Simulation summary

Task: estimate the hybrid DFT (HSE06) result for V_O near the a-HfO$_{2}$/a-In$_{3}$GaZn$_{2}$O$_{8}$ interface (1.2 Å into the a-In$_{3}$GaZn$_{2}$O$_{8}$ from interface 1) (remark: one site in one model; one charge is only metastable; the glass itself may hold the carrier; the defect moves or rebonds away from this site; a lower structure may be missing; this method missed its lab check).
Answer: thermodynamic charge-state transition energy (+2/+1) measured from the valence band top of amorphous In$_{3}$GaZn$_{2}$O$_{8}$ 2.95 eV and thermodynamic charge-state transition energy (+2/0) measured from the valence band top of amorphous In$_{3}$GaZn$_{2}$O$_{8}$ 2.29 eV

Task: estimate the HISS result for hydrogen interstitial near the heterointerface of an amorphous Al$_{2}$O$_{3}$ film on amorphous In$_{3}$GaZn$_{2}$O$_{8}$ (z = 0.2 Å into a-Al$_{2}$O$_{3}$ (z = 0 at interface 2), nearest bonded atoms 1 O at q = +1 and 1 Ga at q = -1) (remark: one site in one model; a metastable level in HSE06; the H stays a proton, with its electrons on the stack's own atoms; the same calculation in HSE06 missed its lab check).
Answer: thermodynamic charge-state transition energy (0/-1) measured from the valence band top of amorphous In$_{3}$GaZn$_{2}$O$_{8}$ 2.69 eV